Calculated properties

[DFT (PBE)] ordered InSe0.5S0.5 (space group Pmn2_1, No. 31): formation energy = -0.5 eV/atom
[DFT (PBEsol)] thorium oxyselenide (space group P4/nmm, No. 129): formation energy = -3.0 eV/atom